Simulation summary

## c-silicon, iron–aluminum complex (Fe$_{\mathrm{i}}$–Al$_{\mathrm{Si}}$), total magnetization (μB): 4 for q = +1, 3 for q = 0
HISS results
remark: from an extrapolated curve; such barriers missed their lab check, and real ones can be far lower
height of the crossing point above the initial-state minimum in the configuration coordinate diagram, hole capture at q = 0: 0.11 eV

## a-InGaZnO (In:Ga:Zn = 10:1:1), O atom (bonded to 3 In; 3.18 Å from the defect) at an O vacancy holding one H (charge +1; as H on metal; the missing O was bonded to 1 In, 1 Ga and 1 Zn; nearest metals Ga at 1.8 Å, Zn at 2.0 Å, In at 2.2 Å, In at 3.3 Å and In at 3.7 Å)
LAK on r2SCAN geometries results
remark: such values missed their lab check; a learned potential made the glass; the structure isn't a minimum in HSE06; the sign means little, as η is near 1
C_Q(¹⁷O): -4.08 MHz

## oxygen vacancy (V_O) in the vicinity of the HfO$_{2}$/Si(001) interface, 2.7 Å into the amorphous HfO2 from interface 1, the upper (001) face of Si against HfO2, total charge +1, reaction: H in the O vacancy → the vacancy + H on a nearby anion
HSE results
remark: one path at one site in one model; not checked against measurements
forward energy barrier: 2.67 eV
E$_{TS}$ − E$_{FS}$: 0.92 eV
reaction energy, ΔE: 1.75 eV

## titanium monosilicide in No. 62, vacancy-assisted iridium migration, Ti-site substitution plus Ti vacancy, b < c < a cell convention
PBEsol on r2SCAN geometries results
remark: the same calculation in r2SCAN missed its lab check
diffusion activation energy at constant vacancy concentration: 2.77 eV

## S diffusion along the coincidence interface of Cu(001) with TiN(001), domain-matched at 13:9 surface unit cells, 33.7° twist, TiN carrying strains of 1.5% and 1.5%
RPBE results
remark: the same calculation in r2SCAN missed its lab check; an idealized interface
segregation energy relative to the most stable site in bulk Cu (negative = favourable): -1.26 eV

## a-SiO$_{2}$ (4.1 OH/nm²), etch step (*O)3SiF + PF5(g) → (*O)2SiF2 + *OPF4 (PF5 breaking the Si-O back bond), Si site, starting coordination 1 F (1.58 Å) + 3 O (1.60, 1.61, 1.63 Å), rupture of the 1.60 Å bond, lateral cell area 1.45 nm²
r2SCAN+rVV10 results
remark: not checked against measurements; one patch of a glass that a learned potential made; one site of one small amorphous model; the reference surface relaxed to a lower form; the surface is metastable, as it has a lower form
initial-state adsorption energy E$_{ad}$ (negative for binding): -0.46 eV
reaction energy from separated reactants to product: 0.02 eV
ΔE$_{r}$ for the best of the sites examined (separated reactants to product): -1.58 eV

## a-InGaZnO (In:Ga:Zn = 2:3:1), O atom (bonded to 1 In, 2 Ga and 1 Zn at 1.84 to 2.29 Å), sample 8, generated by quenching, no defect introduced
HSE06 on r2SCAN geometries results
remark: such values missed their lab check; a learned potential made the glass
C_Q(¹⁷O): 3.49 MHz

## gaseous Ru(C6H6)(C4H6), name: (benzene)(butadiene)ruthenium
G0W0@ωB97X-D3(BJ)//ωB97X-D3(BJ) results
remark: not checked against measurements
electron binding energy of occupied level 7, numbered downward from the highest with degenerate levels taken together: 10.8 eV
electron binding energy of occupied level 8, numbered downward from the highest with degenerate levels taken together: 12.3 eV
electron binding energy of occupied level 9, numbered downward from the highest with degenerate levels taken together: 12.5 eV
electron binding energy of occupied level 10, numbered downward from the highest with degenerate levels taken together: 12.7 eV
electron binding energy of occupied level 11, numbered downward from the highest with degenerate levels taken together: 13.2 eV
electron binding energy of occupied level 12, numbered downward from the highest with degenerate levels taken together: 13.2 eV

## amorphous In-Zn oxide (In:Zn = 2:1), O atom (bonded to 3 In; 2.62 Å from the defect) at interstitial H (charge +1; as a hydroxyl; nearest metals Zn at 2.4 Å, In at 2.8 Å, In at 2.8 Å, In at 2.9 Å and In at 3.2 Å)
r²SCAN results
remark: such values missed their lab check; a learned potential made the glass
C_Q(¹⁷O): 4.04 MHz
asymmetry η$_{Q}$ of the quadrupole coupling tensor: 0.64

## CH$_{3}$CH(CH$_{2}$)CH$_{3}$(ads) → CH$_{3}$C(CH$_{2}$)CH$_{3}$(ads) + H(ads) on Al/Cu-terminated η2-CuAl(001) in the b < c < a axis setting
r2SCAN+rVV10//rev-vdW-DF2 results
remark: the same calculation in rev-vdW-DF2 missed its lab check; the barrier may be too low, as DFT didn't follow the whole path
activation energy from the adsorbed reactant: 1.03 eV

## amorphous HfO$_{2}$ film on a monolayer of WS$_{2}$, Hf atom (bonded to 7 O at 2.03 to 2.26 Å; 2.7 Å from the defect's centre; 4.8 Å into the amorphous HfO2 from the interface) at interstitial H (charge +1; 5.8 Å into the amorphous HfO2 from the interface) in a stack
r2SCAN ΔSCF on HSE06+D3(BJ) geometries results
remark: atoms' shifts narrowly missed their lab check; one small model of the interface; the frozen core made Hf's shifts 21% too large in test molecules
ΔBE(Hf 4f) vs. the interior mean of defect-free amorphous HfO$_{2}$: 0.31 eV

## freestanding (100)-oriented Hf$_{0.5}$Zr$_{0.5}$O$_{2}$ thin film 6 cation layers thick, cut from the ferroelectric orthorhombic Pca2_1 phase, c-axis polar, Hf and Zr planes alternating, 1×2 supercell, no adsorbates, 2 Dy replacing Hf plus 1 O vacancy per 51 Å² cell, dopants in the mid-film layers
LDA on r2SCAN+rVV10 geometries results
remark: not checked against measurements; the doped film is only metastable; includes a rearrangement of a face; its sign can depend on which middle layer the dopants took
doping-induced change in the work function difference between faces (initially higher vacuum-level face minus initially lower): -0.38 eV

## wurtzite aluminum nitride in No. 186, substitutional silicon on the nitrogen site (SiN), +1 charge state with 2 unpaired e⁻
r²SCAN results
separation between silicon and its 4th closest neighboring aluminum atom: 2.39 Å
k$_{stretch}$(Si–Al) for the 4th nearest Al: 5.8 eV/Å²

## the reaction BH3* → BH2* + H* on Ir(211) precovered with 3.7 B per nm², 1.09 nm² cell
harmonic transition-state theory on optB88-vdW//rev-vdW-DF2 results
remark: the same calculation in rev-vdW-DF2 missed its lab check on clean surfaces' barriers; a bond is so stretched that an adsorbate may be little more than its pieces; an adsorbed state may be short-lived; no saddle was found on the path
lg(k$_{fwd}$/s⁻¹) at 200 °C: 10.8
lg(k$_{fwd}$/s⁻¹) at 300 °C: 11.2
lg(k$_{fwd}$/s⁻¹) at 400 °C: 11.4

## gaseous Cr(C12H20N)2 (C12H20N has SMILES CC(C)(C)c1ccc(C(C)(C)C)[n-]1), of the crystal in space group P$\bar{4}$21c, Z = 4 (primitive cell)
rev-vdW-DF2 results
permanent dipole moment: 1.51 D
average chromium–nitrogen bond length: 2.175 Å
average chromium–carbon bond length: 2.137 Å

## cyclopentadienyl (Cp) adlayer on Rh(100), slab area 1.16 × 10⁻¹⁴ cm² per cell
optB88-vdW//rev-vdW-DF2 results
remark: not checked against measurements; a forced packing, past saturation
average formation energy per adsorbate with respect to CH$_{4}$ and H$_{2}$ gases, 4.3 adsorbates/nm²: 4.50 eV

## decomposition of surface-bound HCHO to surface-bound CH$_{2}$ and O on Mo(110) with 1.8 coadsorbed CH$_{2}$CHCHCH$_{2}$ per nm², slab area 1.12 × 10⁻¹⁴ cm² per cell
r2SCAN+rVV10//rev-vdW-DF2 results
remark: the same calculation in rev-vdW-DF2 missed its lab check on clean surfaces' barriers; the layer has a lower arrangement that the search missed; any barrier to entering the layer is left out
E$_{a}$,app (from the gas-phase reactant): -2.22 eV

## cubic Y2O3 in Ia-3, F on O's site next to N on O's site, charge +1, spin 1/2, about C1 symmetry, nucleus: F with 4 Y at 2.33 to 2.53 Å, part of the defect, 2.96 Å from the atom with the most spin
DD-PBE0 on HSE06 geometries results
a$_{iso}$(¹⁹F): -2.34 MHz
¹⁹F dipolar hyperfine coupling T (A∥ = A$_{iso}$ + 2T): 3.04 MHz
Voronoi atomic spin population ρ: 0.000 electrons

## o-hafnium oxide in No. 29, nitrogen–lanthanum complex (NO–LaHf), charge state +2, 3-fold coordinated O site, C1 symmetry
r²SCAN results
average N–O bond length over 2 bonds to the defect N: 1.463 Å
net spin magnetic moment: 0 Bohr magnetons

## dititanium nitride in No. 136, Na$_{\mathrm{i}}$ diffusion
PBEsol on r2SCAN geometries results
remark: not checked against measurements
activation energy for migration in the [001] direction: 0.08 eV
migration energy for three-dimensional diffusion: 2.53 eV
highest saddle-point energy along the Na diffusion path relative to bulk Na: 6.15 eV

## the reaction Cu(acac)2(g) + 2 Al(CH3)3(g) → Cu(s) + 2 Al(acac)(CH3)2(g) + 2 CH3(g), acac: acetylacetonate
rev-vdW-DF2 results
remark: this method missed its lab check, putting depositions too far uphill
reaction energy (electronic): -1.61 eV
reaction free energy at 200 °C with each gas at 1 bar: -2.19 eV
reaction free energy at 300 °C with each gas at 1 bar: -2.29 eV
reaction free energy at 400 °C with each gas at 1 bar: -2.39 eV

## divanadium nitride in No. 162, Zr solute, chemical-potential range limited by precipitation of the pure elements or by vacancies forming spontaneously, without other compounds as competing phases
optB86b-vdW on r2SCAN geometries results
remark: the same calculation in r2SCAN missed its lab check
activation energy for V-vacancy-mediated diffusion at equilibrium under V-rich conditions, referenced to the most stable site: 5.16 eV
activation energy for V-vacancy-mediated diffusion at equilibrium under N-rich conditions, referenced to the most stable site: 3.52 eV

## elementary reaction cyclo[CH(SiI$_{2}$)CHCHCHCH]_ads → cyclo[CH(SiI)CHCHCHCH]_ads + I_ads over Ni/Si-terminated NiSi(010) (axis setting b < a < c)
r2SCAN+rVV10//rev-vdW-DF2 results
remark: the same calculation in rev-vdW-DF2 missed its lab check; a bond is so stretched that an adsorbate may be little more than its pieces
activation energy from the adsorbed reactant: 0.12 eV

## baddeleyite (zirconia), fluorine–aluminum complex (FO–AlZr), charge +1, spin 1/2, on the O site with 3 Zr at a mean 2.09 Å, about C1 symmetry, nucleus: Zr with 7 O at 2.03 to 2.32 Å, 2.13 Å from the atom with the most spin
PBEsol on HSE06 geometries results
remark: a lower, rearranged state exists; the isotropic part is numerically unsure by about 3 MHz; the isotropic part lacks core polarization
a$_{iso}$(⁹¹Zr): 10.2 MHz

## gaseous SiF3(iPr-amd)⁺, doublet, cation of: (N,N'-diisopropylacetamidinato)trifluorosilane
ωB97X-D3(BJ) results
smallest ∠(F–Si–N): 88 deg
largest fluorine–silicon–nitrogen bond angle: 159 deg
N-Si-N bond angle: 65 deg

## TaN in P-6m2, (01-12) surface, WC-type structure, 16.3 Å slab, relaxed in the 1×1 cell, cut between atomic planes 0.42 Å apart, with N outermost on one side and Ta on the other, on the side cut with Ta outermost, for the Ta atom 2.41 Å below the outermost atom
r²SCAN results
remark: r2SCAN probably overstates the clean faces' magnetism
outward relaxation relative to the bulk-terminated position: 0.00 Å
displacement parallel to the surface from the ideal bulk site: 0.01 Å
Bader charge: 1.67 e
closest Ta-N contact: 2.174 Å
atomic magnetic moment: 0.02 Bohr magnetons

## bare CoSi2(111), ending in a Si-Co-Si trilayer, ordered monolayer of the thiol C4H10S (R-SH → RS* + ½ H2, R = butyl)
BEEF-vdW on rev-vdW-DF2 geometries results
remark: not checked against measurements; a small difference, which magnifies errors
differential reaction energy per molecule from 3.28 to 4.10 molecules/nm² (negative = favorable): -0.7 eV
differential reaction energy per molecule from 4.10 to 5.47 molecules/nm² (negative = favorable): 0.8 eV

## single silicon atom on the (0001) face of osmium
transition-state theory on PBEsol with r2SCAN+rVV10's prefactor results
remark: the same calculation in r2SCAN+rVV10 missed its lab check on barriers
surface-diffusion hop rate per path, lowest-barrier direction, 25 °C: 1.2e+06 s⁻¹
surface-diffusion hop rate per path, lowest-barrier direction, 100 °C: 2.7e+07 s⁻¹
surface-diffusion hop rate per path, lowest-barrier direction, 250 °C: 9.1e+08 s⁻¹
surface-diffusion hop rate per path, lowest-barrier direction, 400 °C: 6.4e+09 s⁻¹

## amorphous Ga-Zn-O with Ga:Zn = 5:1, Ga atom (bonded to 5 O; 2.84 Å from the defect) at interstitial H (charge -1; as a hydroxyl; nearest metals Ga at 2.5 Å, Ga at 2.8 Å, Ga at 2.8 Å, Ga at 2.8 Å and Zn at 3.2 Å)
r²SCAN results
remark: such values missed their lab check; a learned potential made the glass; metals trap two of the electrons
⁷¹Ga quadrupole coupling constant (C_Q): 7.2 MHz
asymmetry η$_{Q}$ of the quadrupole coupling tensor: 0.79

## β-ZrF$_{4}$ (100) surface, reaction Zr* + 4 F* + 2 CH3CN(g) → Zr vacancy + ZrF4(CH3CN)2(g) at a top Zr atom (originally bonded to 6 F), periodic surface cell, 1.54 nm² in area
RPBE//r2SCAN+rVV10 results
remark: not checked against measurements
energy of the overall reaction per atom removed: 0.03 eV

## 6-atom Zn cluster supported on H-covered Ru(0001) (one full layer of H, all in fcc hollows), most favorable adsorption geometry found, cluster unreacted with the surface
RPBE results
remark: the same calculation in r2SCAN+rVV10 missed its lab check; a larger cell may hold a lower, longer shape; rests on an intact structure that is metastable against reacting with the surface
per-atom energy with the bulk metal as zero: 0.41 eV
E$_{b}$/n relative to isolated gas-phase atoms (positive = bound): 0.33 eV
fragmentation energy into adsorbed clusters of 4 and 2 atoms: 0.48 eV
fragmentation energy into adsorbed clusters of 3 and 3 atoms: 0.36 eV

## Cl on O's site in amorphous Ga-Zn oxide (Ga:Zn = 1:1), mean over sites
r²SCAN results
remark: a learned potential made the glass; not checked against measurements; a lower hop is often missed; one hop doesn't show how mobile it is
lowest E$_{m}$ for one Cl hop, q = +1: 1.55 eV